Crystal	System	Theory	Remark	Result
Al(CH₃)₂Cl* dissociation into Al(CH₃)Cl* and CH₃* on the Al/Ni-terminated NiAl(110) surface	-	rev-vdW-DF2	this method puts whole depositions too far uphill	reaction energy relative to isolated adsorbed species, without coadsorbate interactions 0.03 eV
isolated neutral Ni–Ru diatomic system	zero of energy at infinitely separated atoms, lowest electronic state obtained	scalar-relativistic Hartree-Fock	not checked against measurements	pair potential V(r) at r = 0.3 Å 7892.8 eV; pair potential V(r) at r = 0.35 Å 5304.8 eV; pair potential V(r) at r = 0.4 Å 3675.4 eV; pair potential V(r) at r = 0.45 Å 2622.8 eV; pair potential V(r) at r = 0.5 Å 1927.4 eV; pair potential V(r) at r = 0.6 Å 1025.0 eV
W_In + H near the a-Al₂O₃/bixbyite-In₂O₃(001) interface	6.6 Å away from interface 1, within the bixbyite In₂O₃	DFT (r2SCAN)	one site in one model; the passivant doesn't stay bonded at the defect; not checked against measurements	dissociation energy for release of a free H atom, defect charge q = +3 in both initial and final states 2.19 eV; dissociation energy for release of a free H atom, defect charge q = +2 in both initial and final states 1.70 eV
aqueous-phase Si–N bond scission by HF + H₃O⁺ in the SiCN model cluster Si(NH₂)₃-NHSi(CH₃)₃	3 more waters included explicitly, 1 mol dm⁻³ etchant with its components already associated, proceeds associatively	r²SCAN-D4/SMD//B3LYP-D4	this method missed its lab check	ΔG_PC relative to isolated reactants (T = 25 °C) -198.6 kJ/mol